At the DD-PBE0 on HSE06 geometries level, a calcium–oxygen defect pair (Ca(Al)–O(N)) in wurtzite AlN (charge +1, spin 1/2, about C1 symmetry, nucleus: N with 4 Al at 1.85 to 1.91 Å, 2.81 Å from the atom with the most spin) shows a ¹⁴N Fermi contact hyperfine constant of 3.29 MHz, a dipolar hyperfine coupling T of ¹⁴N (A∥ = A_iso + 2T) of 3.20 MHz, a ¹⁴N nuclear quadrupole coupling constant of -0.13 MHz and a site spin magnetisation (Voronoi-cell integration) of 0.055 electrons.